[optB88-vdW//r2SCAN+rVV10] bare tungsten(110), bis(ethylbenzene)molybdenum adsorbed on a full inhibitor layer of (dimethylamino)trimethylsilane (bound by SiMe3(NMe2) → SiC5H14N* + ½ H2; 2.0 per nm²), surface cell area 1.48 nm² (remark: not checked against measurements; a structure isn't fully relaxed): molecular adsorption energy, E(surface + molecule) − E(surface) − E(molecule) = -1.00 eV
[r²SCAN] a-InGaZnO (In:Ga:Zn = 2:3:1), O atom (bonded to 2 In and 1 Zn at 1.86 to 2.14 Å), defect-free, melt-quenched sample 2 (remark: such values missed their lab check; a learned potential made the glass): ¹⁷O C_Q = 3.57 MHz, electric field gradient asymmetry parameter = 0.65
[r2SCAN+rVV10] polar Pca2₁ HfO₂ containing Ba on 3.12% of cation sites together with compensating O-site vacancies on 1.56% of O sites, (111) film, equibiaxial strain -3%, one SQS realization, cell contents Hf₃₁BaO₆₃: mass per unit volume = 10.762 g cm⁻³, effective polar phonon frequency = 321 cm⁻¹
[HSE06//r2SCAN+rVV10] hydroxylated monoclinic ZrO₂(1̄11) with a bridging OH coverage of 4.5 per nm², in which 4.5 OH per nm² have been replaced by Cl, reaction OH(surface) + HCl(g) → Cl(surface) + H2O(g), 1.33 nm² supercell (remark: not checked against measurements): coverage-averaged reaction energy, 0 → this coverage = -0.36 eV, mean differential reaction energy over the coverage step from 3.0 per nm² to this coverage = -0.10 eV
[ωB97M-V/SMD//B3LYP-D4 with no outer waters] aqueous [TiO(NH3)(H2O)4]²⁺, octahedral, singlet: IAO partial charge of Ti = 1.44 e, intrinsic atomic orbital charge on the ammonia ligand = 0.27 e, ⟨q_IAO⟩ of the H₂O ligands = 0.21 e, oxo ligand charge (IAO) = -0.55 e, intrinsic atomic orbital (IAO) charge of the most positive hydrogen = 0.458 e
[DFT-LDA] P21/c ZrO₂ with 6.25% of the cations replaced by Y, charge-balanced by O vacancies at 1.56% site concentration, polar-phase (111) in-plane lattice, ε∥ = +2%, this phase in its lowest-energy epitaxial orientation, single quasirandom Zr₃₀Y₂O₆₃ supercell (remark: not checked against measurements): orientationally averaged static dielectric constant, clamped cell = 20.3, static ε^S33 in the film frame, long axis at ~55° and twofold axis at ~55° to the film normal, normal within the obtuse monoclinic angle = 20.7, tr(ε∞)/3 = 5.36, smallest principal component of the clamped static dielectric tensor = 17.7, median principal value of the static relative permittivity tensor, constant strain = 21.3, highest principal static relative permittivity at constant strain = 22.0
[CCSD(T)//ωB97X-D3(BJ)] electron-attachment-induced fragmentation of vapor-phase SnHF₂ into SnHF⁻ and neutral F (remark: not checked against measurements): reaction threshold energy from thermochemistry at 0 K = 2.34 eV
[rev-vdW-DF2//r2SCAN+rVV10] bare Mo(110), inhibitor layer of hexafluoroacetylacetone (enol) (bound by Hhfac → C5HO2F6* + ½ H2), 1.54 nm² cell (remark: r2SCAN+rVV10 missed its lab check on layers' densities and losses): coverage at saturation, defined by site exhaustion or by further molecules gaining over 2.0 eV less than the first = 2.6 molecules per nm²
[r2SCAN ΔSCF on r2SCAN+rVV10 geometries] clean (111) surface of rhodium, Zn atom (in C2H5Zn; bonded to C, and to 3 Rh of the surface) of reacted ZnEt2 (split into C2H5Zn (on Rh) and C2H5 (on Rh)), areal coverage of 1.01 per square nanometer (remark: its lab check passed, but had no case like this; its calibration, in a metal, may not carry over; other products may be lower): Zn 2p3/2 binding energy (referenced to the Fermi level, calibrated to one measured line) = 1020.75 eV
[RPBE//rev-vdW-DF2] bond scission in Ta(NH₂)(HI)* to give Ta(NH₂)* and HI* on the N-terminated ε-TaN(101̄1) slab: energy barrier for the surface reaction from the adsorbed initial state = 0.25 eV
[HISS] Si dangling bond (backed by two Ge and one Si) with added S near the interface of HfO2/SiO2 on Si0.75Ge0.25(001) strained to Si, lower Si₀.₇₅Ge₀.₂₅ (001) face against SiO₂, interface 4, 0.6 Å into Si₀.₇₅Ge₀.₂₅ (remark: one site in one model; the site was built around H, so may be tight; a lower structure may be missing; not checked against measurements): energy released on binding a free S atom, with the defect in charge state 0 both before and after = 2.68 eV
[r²SCAN] GaN (P63mc) with S on 6.25% of the N sites (2.7×10²¹ cm⁻³), periodic array of neutral dopants, at the undoped r2SCAN lattice, no spin-orbit coupling (remark: not checked against measurements; its carriers are neither clearly free nor bound; the conduction band edge is ill-defined): doping-induced energy shift of the bottom level of the split CB edge manifold = -0.254 eV, lowest-sublevel spectral weight of the split conduction band minimum (CBM) = 79 %, shift of the second-lowest split CBM level upon doping = 1.210 eV, spectral weight of the second-lowest level formed by splitting of the conduction band edge Ec = 15 %
[r2SCAN+rVV10//rev-vdW-DF2] SiHCl₃* dissociation into SiCl₃* and H* on the Si-terminated C49-TiSi₂(021) surface (a < c < b) (remark: not checked against measurements): ΔE_rxn (species adsorbed separately) = -1.02 eV
[a collision-limit estimate on r2SCAN-D4//PBE0-D3(BJ) with Lindemann falloff] gas-phase reaction CH3CN → CH2CN + H (remark: not checked against measurements): log10 of the upper-bound first-order rate constant (s⁻¹) at 300 °C under 100 Pa of N₂ = -19.0
[LAK on r2SCAN geometries] a-InGaZnO (In:Ga:Zn = 1:1:2), In atom (bonded to 6 O at 2.06 to 2.47 Å), defect-free, melt-quenched sample 3 (remark: such values missed their lab check, which had only other elements; a learned potential made the glass; the sign means little, as η is near 1): ¹¹⁵In quadrupolar coupling constant C_Q = 212 MHz
[r²SCAN] Rh2Si-terminated MnP-type RhSi(101) / 4 atomic planes of hcp Ru(0001) / Rh2Si-terminated MnP-type RhSi(101) junction, listed from the bottom up, matched at 3:12:3 surface cells, strained by up to 2.8%, close-packed rows parallel, the two leads twinned (remark: an idealized interface): interlayer spacing (between the Ru and the upper RhSi) = 2.43 Å, shortest Ru–Si bond length across the Ru/top RhSi interface = 2.33 angstrom, shortest Ru–Rh bond length across the Ru/top RhSi interface = 2.66 angstrom
[r²SCAN] carbon segregated at the Ru(0001)∥Si-terminated 3C-SiC(111) coincidence interface, preferred interstitial site, one solute in every 0.76 nm², 4:3 surface cells coincident, 30° twist, SiC lattice strained by 1.4% and 1.4% (remark: not checked against measurements; an idealized interface, with no sites tried inside the SiC): ΔE_seg from a bulk Ru interstitial site (negative = attractive) = -0.64 eV
[transition-state theory on optB88-vdW//r2SCAN+rVV10] clean TiN(100), reaction Ru(dmbd)(CO)3 → Ru(CO)3* + dmbd* (Ru(dmbd)(CO)3 = tricarbonyl(2,3-dimethylbutadiene)ruthenium) at a full inhibitor layer of aniline (bound by aniline → C6H6N* + ½ H2; 4.5 per nm²), surface cell area 1.78 nm², p = 10 Pa (remark: not checked against measurements; from a constrained structure, not a true saddle; its electronic state is in doubt; the final products' energy is unknown; the inhibitors move aside, over an unknown barrier; with estimated vibrations): log10 of the net turnover frequency in s⁻¹ at 150 °C, neglecting competing reactions = -68.4, log10 of the net turnover frequency in s⁻¹ at 250 °C, neglecting competing reactions = -56.0, log10 of the net turnover frequency in s⁻¹ at 350 °C, neglecting competing reactions = -47.5
[RPBE//rev-vdW-DF2] Ti₄P₃ in I4̄3d (remark: not checked against measurements): formation free energy at 200 °C with harmonic phonons, referenced to solid Ti and black phosphorus = -1.118 eV/atom, formation free energy at 300 °C with harmonic phonons, referenced to solid Ti and black phosphorus = -1.113 eV/atom, formation free energy at 400 °C with harmonic phonons, referenced to solid Ti and black phosphorus = -1.109 eV/atom
[r2SCAN on r2SCAN+rVV10 geometries] clean α-Al₂O₃(0001) surface, Cl atom (bonded to B) of intact adsorbed BCl3, areal coverage of 0.73 per square nanometer (remark: at best metastable, as a reacted form is lower; a bond of the surface opens): ground-state q_Bader(Cl) = -0.71 e, Cl Bader charge (core-hole state, incl. hole charge) = 0.01 e, adsorbate Bader electron gain in the core-hole state (overstates charge transfer) = 0.16
[r2SCAN+rVV10] Ruddlesden-Popper phase Ca₃Ti₂O₇, zero-stress Cmc2_1 structure, axes as in the ideal tetragonal RP cell, a ≤ b (remark: not checked against measurements): average polar displacement of Ti along a = 0.038 angstrom, mean Ti polar displacement ⟨ub⟩ = 0.038 angstrom, mean Ti polar displacement along the c axis = 0.000 angstrom
[LAK ΔSCF on r2SCAN geometries] amorphous In-Ga mixed oxide with a molar In-to-Ga ratio of 1:1, In atom (with a share of the trapped electrons; neighbours O at 2.16, 2.17 and 2.32 Å; nearest metal In at 2.93 Å; 1.85 Å from the defect) at an O vacancy (charge 0; the missing O was bonded to 2 In and 1 Ga; nearest metals In at 1.8 Å, In at 2.3 Å, Ga at 3.0 Å, Ga at 3.1 Å and Ga at 3.3 Å) (remark: not checked against measurements; a learned potential made the glass): In 3d chemical shift in binding energy, referenced to the average of all In sites in the defect-free film = -0.43 eV
[DFT-LDA] wurtzite AlN with Mg on 8.33% of the cation sites and Sn on 8.33% of the cation sites, stress-free, one quasi-random Al40Mg4Sn4N48 cell (remark: not checked against measurements): a lattice parameter = 3.141 angstrom, cell length c = 5.016 angstrom
[ωB97M-V//ωB97X-D3(BJ)] electron-attachment-induced fragmentation of vapor-phase SbCl₃(PH₃) into SbCl₂(PH₃)⁻ and neutral Cl (remark: not checked against measurements): reaction threshold energy from thermochemistry at 0 K = 1.46 eV
[r2SCAN+rVV10] 6-atom Ru cluster on the bare RuO₂(110) surface, most stable configuration found, no reaction with the surface (remark: this method missed its lab check; the slab's magnetism may be an artefact): cluster binding energy per atom vs. separated adatoms on the surface (positive = bound) = 1.51 eV, formation energy per atom relative to the bulk metal = 1.57 eV, E_bind per atom, free-atom reference (positive = stable) = 5.10 eV
[ωB97X-D3(BJ)] the transition state of the gas-phase protolysis MoO2I2 + N2H4 → MoO2(NH2NH)I + HI, singlet path, step 2 of 2: H–I distance (bond formed in the reaction) = 1.78 angstrom, H-I Mayer bond order (bond formed by the reaction) = 0.74
[LAK on r2SCAN geometries] low-density a-InGaZnO₄ (ρ = 5.24 g/cm³), O atom (bonded to 1 In, 1 Ga and 2 Zn at 1.94 to 2.22 Å), defect-free, melt-quenched sample 1 (remark: such values missed their lab check; a learned potential made the glass; the sign means little, as η is near 1): ¹⁷O C_Q = 2.52 MHz
[dielectric-dependent range-separated hybrid r2SCAN] Re atom occupying the B lattice site of a freestanding h-BN single layer (remark: such values missed their lab check): donor level (0/1+) above Ev = 3.03 eV, absolute (+1/0) transition level (vacuum level = 0) = -4.81 eV, acceptor level (1-/0) above Ev = 6.40 eV, absolute (0/-1) transition level (vacuum level = 0) = -1.45 eV
[optB88-vdW//rev-vdW-DF2] bond-breaking step that turns adsorbed SiF₂I into adsorbed SiFI plus fluorine adatom on Co/Si-terminated CoSi(100) (remark: not checked against measurements): ΔE_rxn (species adsorbed separately) = 0.60 eV
[transition-state theory on r2SCAN-D4//PBE0-D3(BJ) with Lindemann falloff] gas-phase reaction Al(CH3CH(CH2)CH3)2(MeCp) → Al(CH3CH(CH2)CH3)(MeCp)(CH3) + CH3CHCH2 (remark: the same calculation in ωB97M-V missed its lab check on main-group rates; a bond opens before this saddle, over an unknown barrier): log10 of the upper-bound first-order rate constant (s⁻¹) at 300 °C under 100 Pa of N₂ = -1.3
[HSE] interstitial H near the interface of a-SiO₂ on a-InGaZnO₄ (interface model 2), host a-SiO₂, depth from interface 2: 0.4 Å, bonded neighbors: 1 O at q = +1, 1 Zn at q = -1 (remark: one site in one model; a metastable level; the H stays a proton, with its electrons on the stack's own atoms; its depth differs with its charge; this method missed its lab check; includes rebonding): Franck–Condon (vertical) transition level from charge -1 to 0, above Ev of a-InGaZnO₄ = 0.10 eV, lattice relaxation energy following the vertical -1 → 0 transition = 2.04 eV, offset ΔQ of the potential energy minima in the configuration coordinate diagram, 0/-1 = 11.3 amu^½ Å
[r2SCAN+rVV10//rev-vdW-DF2] surface reaction Al(CH₃CH(CH₂)CH₃)2Br(ads) → Al(CH₃CH(CH₂)CH₃)2(ads) + Br(ads) on aluminum-terminated γ-TiAl(110) (remark: the same calculation in rev-vdW-DF2 missed its lab check; the slab's lower magnetic state isn't used): energy barrier for the surface reaction from the adsorbed initial state = 0.16 eV, apparent activation energy relative to the gas-phase reactant = -1.52 eV